We ran HSE06 on an O vacancy decorated with NH near the interface of amorphous HfO₂ on amorphous In₂O₃ (0.0 Å deep in a-HfO₂, measured from interface 1) (remark: one site in one model; the glass itself may hold the carrier; the passivant doesn't stay bonded at the defect; includes a wider rearrangement of the stack; its depth differs with its charge; this method missed its lab check) and found that its defect level (+4/+3) above EV of a-In₂O₃ is 1.17 eV and its defect level (+3/0) above EV of a-In₂O₃ is 1.66 eV.